Simulation summary

With LDA, we obtain for ordered WTe1.5Se0.5 (#8) (remark: doubtful: it includes the strain energy of another functional's geometry) an energy of mixing ΔE_mix (reference states: WSe2 and WTe2, both in space group P63/mmc) of 13.72 meV/atom.